First-principles data

| crystal | space group | functional | density [g/cm³] | energy above competing phases [meV/atom] | cohesive energy [eV/atom] | states at Fermi level [per eV per atom] |
|---|---|---|---|---|---|---|
| Ca2LaN | I4/mmm | r²SCAN | 3.48 | 130 | 3.86 | 0.77 |